First-principles data

At the hybrid DFT (HSE06) level, NaBa3SbO6 (No. 167) shows a calculated E_g^dir of 4.88 eV, a bandgap calculated with spin–orbit coupling (SOC) of 4.74 eV, a density ρ of 5.97 g/cm3 and a decomposition energy ΔE_d (compound minus competing phases) of -103 meV/atom. At the r²SCAN+U level, MgNi7B16O32 (No. 5) shows a largest atom-resolved magnetic moment of 1.72 Bohr magnetons, a volume magnetization μ_0M of 0.05 T and a magnetic energy difference ΔE = E_other − E_FM (lowest-energy other order) of -6 meV per magnetic atom. At the PBE0 level, Ba16Hf7ZrO32 (No. 123) shows a formation enthalpy of -3.25 eV atom⁻¹. According to r²SCAN+rVV10, HgZn3Te4 (Pmn21) has an ionisation energy of a hydrogen-like donor of 9.0 meV, an a_B* of a hydrogen-like donor of 67.2 Å and a static permittivity ε_s in the screened Coulomb potential of a point charge of 11.9. At the hybrid DFT (HSE06) level, olivine-type sodium lutetium germanate shows a calculated energy gap of 5.50 eV. According to DFT (r2SCAN), BaSm2FeTe5 (No. 140) (remark: 4f moments left out) has a total magnetic moment per atom of 0.00 Bohr magnetons per atom. According to a search for surface states (r²SCAN+rVV10), HgZn2Te3 (No. 9) (remark: may differ on a face or cut of like energy) has a calculated intrusion of empty surface bands into the bulk gap of 0.00 eV, a calculated extension of filled surface states into the gap from the valence band edge of 0.00 eV and a calculated portion of the bandgap spanned by surface states of 0.00 eV. According to r²SCAN with independent particles and HSE06's gap, where absorption reaches 1 per μm, ScIn(BO3)2 (No. 148) (gap: HSE06, wavelength: 589, thickness: 500) (remark: by direct transitions alone, 0.33 eV above the indirect gap) has an optical absorption edge taken at α = 1 μm⁻¹ of 6.31 eV. According to DFT (r2SCAN), a (102)-oriented surface of Ba3In2(PO4)4 (No. 14) has a surface energy σ of 0.87 J/m2. According to the study of doping limits (r²SCAN, against HSE06's band edges), CuHg2AlTe4 (No. 31) has a lowest Fermi level attainable by p-type doping, referenced to the VBM of 0.08 eV and an n-type doping limit below the conduction band minimum of 0.26 eV. According to DFT (r2SCAN), CoNi7 (No. 225) has a density ρ of 9.23 g/cm3, a decomposition energy ΔE_d (compound minus competing phases) of 11 meV/atom, a crystal binding energy relative to isolated atoms of 4.66 eV atom⁻¹ and a density of states at the Fermi energy of 1.00 per eV per atom. According to r²SCAN+rVV10, a (101)-oriented surface of ZrVO4 (No. 13) (against: CdTe) has a semilocal ionization energy of 4.16 eV and a semilocal electron affinity χ = E_vac − E_C of 3.88 eV. At the DFT (r2SCAN) level, a (121)-oriented surface of RhIr4 (No. 87) shows a surface energy σ of 2.50 J/m2. According to DFT (r2SCAN), ZrPd6Cu (No. 123) has a density ρ of 10.87 g/cm3, a decomposition energy ΔE_d (compound minus competing phases) of 21 meV/atom, a crystal binding energy relative to isolated atoms of 4.75 eV atom⁻¹ and a density of states at the Fermi energy of 0.65 per eV per atom. According to DFT (r2SCAN), a (511)-oriented surface of TaGa2 (No. 65) has a workfunction of 4.48 eV. In the lab, SnS2 (hexagonal, P-3m1) shows a formation enthalpy of -153.6 kJ/mol, or -0.5307 eV/atom (298.15 K). At the r²SCAN+rVV10 level, SnS2 (I4/mcm) shows a formation enthalpy of -0.23 eV atom⁻¹.